Computed values

Task: estimate the hybrid DFT (HSE06) result for orthorhombic scandium nickel arsenide Sc2NiAs [Amm2] ((001)-plane biaxial strain: -1%) (remark: without LO-TO splitting).
Answer: highest phonon wavenumber at q = 0 (without LO–TO splitting) 270 cm-1